Simulation summary

Pb2Zr2N3Br3 in Pmm2, orthorhombic was studied in PBE, where its formation energy per atom equals -0.51 eV per atom.
Within PBE, Cr10BSi6 in P-31m, trigonal is found to have a formation energy per atom of -0.33 eV per atom.
D03 Mn3Ge was studied in LDA (remark: doubtful: it includes the strain energy of another functional's geometry), where its formation energy per atom equals -0.08 eV per atom.
Within PET-OMat-S (machine-learned potential), TiTaCo6 in P4/mmm is found to have a formation energy per atom of -0.25 eV per atom.
Within PBE, InGaPAs in Pm is found to have a formation energy per atom of -0.28 eV per atom.
Zr5C2N3 in R-3m, rhombohedral was studied in PBE, where its formation energy per atom equals -1.47 eV per atom.
Hf3TiO8 in P-4m2, tetragonal was studied in PBEsol, where its formation energy per atom equals -3.46 eV per atom.
Within PBE, Sm2Pt6Ni2P in Amm2 is found to have a formation energy per atom of -0.85 eV per atom.